Crystal & Symmetry & Method & Site moments (Gd) [μB] \\
\hline
Ni₄Y₃Gd & Pm, No. 6 & r2SCAN & 7.11 \\